Compound  Symmetry  System  Functional  Remark  Top optical phonon [cm⁻¹]
Pt2Cu2AsPS4  Cm  at 12 GPa  DFT-PBEsol  without LO-TO splitting  477
CrB-type NbB  Cmcm  -  DFT-PBEsol  without LO-TO splitting  617
Ba2RhVO6  Fm-3m  -  DFT-PBEsol  without LO-TO splitting  707
AgSn2Te3  Immm  +2% uniaxial strain along [010]  hybrid DFT (HSE06)  without LO-TO splitting  119